We ran r2SCAN+rVV10 on a nanosheet of WSeTe [R3m, rhombohedral] (3 layers) (remark: doubtful: the gap is so narrow that the bands may be crossed or inverted) and found that its computed E_gap is 0.10 eV.
When a nanosheet of ordered GaSe0.5S0.5 [P3m1, trigonal] (1 layer) is calculated with PBEsol+D3(BJ) (remark: doubtful), the EA is 3.53 eV.
When the (100) surface of ordered Ga0.2Al0.8As [I-4, tetragonal] (18.0 Å film) is calculated with DFT (PBEsol), the IP is 4.99 eV.
We ran DFT (PBEsol) on the (101) surface of TiSb2 [I4/mcm, tetragonal] (4.3 Å film) and found that its D(E) averaged from about 0.2 eV below to about 0.2 eV above EF is 0.944 states/eV per atom.
We ran r2SCAN+D3(BJ) on the (100) surface of SnAg3 [Pmmn, orthorhombic] (7.1 Å film) and found that its work function Φ is 4.49 eV.
We ran DFT (PBEsol) on a nanosheet of InS [P6_3/mmc, hexagonal] (2 layers) and found that its CBM effective mass is 0.21 m_e.
In experiments on GaAs (F-43m), the ionisation energy is 5.25 eV ((001) face, c(4x4) reconstruction, work function plus Fermi level position 0.4 eV). When the (001) surface of SC16 GaAs [Pa-3, cubic] (10.6 Å film) is calculated with PW91, the IP is 4.81 eV.
When InMg10As [Amm2, orthorhombic] is calculated with DFT (r2SCAN), the D(E) averaged from about 0.4 eV below to about 0.4 eV above EF is 0.364 states/eV per atom.
We ran AM05 on Ru2YP2 [I4/mmm, tetragonal] (remark: doubtful: it includes the strain energy of another functional's geometry) and found that its formation energy from the elements is -1.11 eV per atom.
We ran AM05 on the (110) surface of MoNiSi [F-43m] (9.9 Å film) and found that its work function Φ is 4.45 eV.
When the (11-20) surface of SnGeSeTe [R3m, rhombohedral] (8.5 Å film) is calculated with PET-OMAD-S (machine-learned potential), the surface energy per unit area is 0.29 J/m2.
We ran revPBE on the (10-10) surface of VTa2C3 [P-3m1, trigonal] (5.4 Å film) (remark: doubtful: it includes the strain energy of another functional's geometry) and found that its surface energy per unit area is 3.19 J/m2.
We ran DFT (PBEsol) on the (311) surface of body-centered cubic Sr (9.4 Å film) and found that its D(E) averaged from about 0.2 eV below to about 0.2 eV above EF is 1.480 states/eV per atom.
When the (100) surface of NbCr3C4 [C2/m] (4.8 Å film) is calculated with PET-OMat-S (machine-learned potential), the surface energy per unit area is 2.21 J/m2.
We ran DFT (PBEsol) on the (110) surface of β-Mg2P2O7 (15.0 Å film) and found that its surface energy per unit area is 0.52 J/m2.
We ran DFT (PBEsol) on a neutral As-on-Ga antisite in GaAl2As3 [P3m1] (24-atom cell, from the pure elements) and found that its defect formation energy is 1.95 eV.
We ran PET-OMat-S+D3(BJ) (machine-learned potential) on ordered In0.75Ga0.25Sb [P-43m, cubic] and found that its G_Hill is 18.67 GPa, its isotropic Young's modulus in the Voigt–Reuss–Hill (VRH) scheme is 49.03 GPa, its largest normal-mode wavenumber at the simulation cell's Brillouin-zone center is 192.5 cm^-1, its alloy formation enthalpy from the F-43m parent compounds InSb and GaSb is 9.081 meV atom⁻¹, its polycrystalline Poisson's ratio ν (Hill average) is 0.313 and its Vickers hardness HV from an empirical formula is 2.820 GPa.
When Ni3CoFe4 [Cmmm, orthorhombic] is calculated with DFT (PBEsol) (remark: doubtful), the D(E) averaged from about 0.4 eV below to about 0.4 eV above EF is 1.070 states/eV per atom and the spin polarization around the Fermi energy is -18.48 %.
We ran AM05 on Fe3NiSb7As [Pm] and found that its net spin moment is 0.14 μ_B/atom.
When the (10-10) surface of ScInN2 [R-3m] (4.7 Å film) is calculated with DFT (LDA) (remark: doubtful: it includes the strain energy of another functional's geometry), the surface energy per unit area is 2.76 J/m2.
We ran DFT (PBE) on β-MoB [Cmcm, orthorhombic] and found that its D(E) averaged from about 0.2 eV below to about 0.2 eV above EF is 0.444 states/eV per atom and its mean Fermi velocity ⟨vF⟩ is 5.858 10⁵ m/s.
When the (100) surface of RhLaGe3 [I4mm, tetragonal] (6.6 Å film) is calculated with DFT (PBEsol), the surface energy per unit area is 1.13 J/m2.
We ran PET-MAD-S 1.6 (machine-learned potential) on ordered InAs0.2Sb0.8 [I-4m2, tetragonal] and found that its volume per atom is 33.6 Å³/atom.
We ran MACE-MPA-0 (machine-learned potential) on a neutral H interstitial (H_i) in TiZrHfGeO8 [I-4, tetragonal] (24-atom cell, from the pure elements) and found that its defect formation energy is 0.24 eV.